DFT results

a single Ir adatom on bare MgO(100) was studied in rev-vdW-DF2 (remark: the same calculation in r2SCAN+rVV10 missed its lab check on metal adatoms), where its adsorption energy from the free atom (negative if bound) equals -2.182 eV.

Within RPBE, a lone Mo adatom on the Sn-alloyed Ta(110) surface, with Sn in 25% of top-layer sites (remark: the same calculation in r2SCAN+rVV10 missed its lab check on metal adatoms; the added element's arrangement is assumed) is found to have an adsorption energy from the free atom (negative if bound) of -4.024 eV.